Simulation summary

According to r²SCAN, interstitial Cu in rutile TiO2 in P42/mnm (remark: the spin is unsure; a lower state may be missing) has a number of unpaired electrons (q = +2) of 1, a number of unpaired electrons (q = +1) of 0.0, a number of unpaired electrons (q = 0) of 1 and a local magnetic moment on the Cu atom in charge state +2, within its PAW sphere of 0.59 Bohr magnetons.
According to r²SCAN, O-site N (NO) in cubic strontium titanate in #221 (remark: the spin is unsure) has a number of unpaired electrons (q = +3) of 2, a number of unpaired electrons (q = +2) of 1, a number of unpaired electrons (q = -1) of 0.0, a local magnetic moment on the N atom in charge state +3, within its PAW sphere of 0.85 Bohr magnetons and a local magnetic moment on the N atom in charge state +2, within its PAW sphere of 0.47 Bohr magnetons.
At the r²SCAN level, Co on C's site in 3C-SiC in F-43m shows a number of unpaired electrons (q = +2) of 1, a number of unpaired electrons (q = +1) of 0.0, a number of unpaired electrons (q = 0) of 1 and a local magnetic moment on the Co atom in charge state +2, within its PAW sphere of 0.88 Bohr magnetons.
At the r²SCAN level, Si-site Ba (BaSi) in α-quartz silica (remark: the spin is unsure) shows a number of unpaired electrons (q = +1) of 1 and a number of unpaired electrons (q = -1) of 1.
At the r²SCAN level, interstitial Mg in B-Ta2O5 in C2/c (remark: a lower state may be missing) shows a number of unpaired electrons (q = +2) of 0.0 and a number of unpaired electrons (q = +1) of 1.
At the r²SCAN level, Si-site Nb (NbSi) in α-silicon nitride in #159 (on the 6c site with 4 N neighbours at a mean 1.74 Å) (remark: the spin is unsure) shows a number of unpaired electrons (q = +1) of 0.0, a number of unpaired electrons (q = 0) of 1, a number of unpaired electrons (q = -1) of 2, a number of unpaired electrons (q = -3) of 0.0, a local magnetic moment on the Nb atom in charge state 0, within its PAW sphere of 0.71 Bohr magnetons and a local magnetic moment on the Nb atom in charge state -1, within its PAW sphere of 1.34 Bohr magnetons.
According to r²SCAN, N at an interstitial site ($\mathrm{N_{i}}$) in baddeleyite (zirconia) (remark: the spin is unsure; a lower state may be missing) has a number of unpaired electrons (q = +3) of 0.0, a number of unpaired electrons (q = +2) of 1, a number of unpaired electrons (q = +1) of 0.0, a number of unpaired electrons (q = 0) of 1, a number of unpaired electrons (q = -1) of 0.0 and a local magnetic moment on the N atom in charge state +2, within its PAW sphere of 0.52 Bohr magnetons.
According to r²SCAN, Sn-site Al (AlSn) in rutile tin dioxide has a number of unpaired electrons (q = +1) of 0.0, a number of unpaired electrons (q = 0) of 1, a number of unpaired electrons (q = -1) of 0.0 and a local magnetic moment on the Al atom in charge state 0, within its PAW sphere of 0.00 Bohr magnetons.
At the r²SCAN+rVV10 level, Pd on In's site in zinc-blende InP in F-43m (remark: the spin is unsure) shows a number of unpaired electrons (q = 0) of 1, a number of unpaired electrons (q = -2) of 1, a local magnetic moment on the Pd atom in charge state 0, within its PAW sphere of 0.32 Bohr magnetons and a local magnetic moment on the Pd atom in charge state -2, within its PAW sphere of 0.34 Bohr magnetons.
At the r²SCAN+rVV10 level, Mo-site Y (YMo) in 3R-molybdenum disulfide shows a number of unpaired electrons (q = -1) of 0.0, a number of unpaired electrons (q = -2) of 1, a number of unpaired electrons (q = -3) of 0.0 and a local magnetic moment on the Y atom in charge state -2, within its PAW sphere of 0.06 Bohr magnetons.
According to r²SCAN, Si-site Y (YSi) in zircon (ZrSiO$_{4}$) has a number of unpaired electrons (q = +3) of 0.0, a number of unpaired electrons (q = +2) of 1, a number of unpaired electrons (q = +1) of 0.0, a number of unpaired electrons (q = 0) of 1 and a number of unpaired electrons (q = -1) of 0.0.
At the r²SCAN level, Mn on Ge's site in diamond-cubic Ge in Fd-3m shows a number of unpaired electrons (q = 0) of 3, a number of unpaired electrons (q = -1) of 4, a local magnetic moment on the Mn atom in charge state 0, within its PAW sphere of 3.67 Bohr magnetons and a local magnetic moment on the Mn atom in charge state -1, within its PAW sphere of 3.82 Bohr magnetons.
According to r²SCAN+rVV10, W-site Pb (PbW) in 2H-tungsten diselenide in #194 (remark: the spin is unsure) has a number of unpaired electrons (q = +1) of 1, a number of unpaired electrons (q = -1) of 1, a number of unpaired electrons (q = -2) of 0.0, a local magnetic moment on the Pb atom in charge state +1, within its PAW sphere of 0.01 Bohr magnetons and a local magnetic moment on the Pb atom in charge state -1, within its PAW sphere of 0.01 Bohr magnetons.
According to r²SCAN, Zn on In's site in wurtzite InN in P63mc has a number of unpaired electrons (q = 0) of 1, a number of unpaired electrons (q = -1) of 0.0 and a local magnetic moment on the Zn atom in charge state 0, within its PAW sphere of 0.03 Bohr magnetons.
At the r²SCAN level, Ga-site Sr (SrGa) in beta-gallium oxide in #12 (on the 4i site with 6 O neighbours at a mean 2.00 Å) shows a number of unpaired electrons (q = 0) of 1 and a number of unpaired electrons (q = -1) of 0.0.
According to r²SCAN+rVV10, Zn-site Ru (RuZn) in zinc telluride (remark: the spin is unsure) has a number of unpaired electrons (q = +2) of 0.0, a number of unpaired electrons (q = +1) of 1, a number of unpaired electrons (q = 0) of 2, a number of unpaired electrons (q = -1) of 3, a local magnetic moment on the Ru atom in charge state +1, within its PAW sphere of 0.73 Bohr magnetons and a local magnetic moment on the Ru atom in charge state 0, within its PAW sphere of 1.48 Bohr magnetons.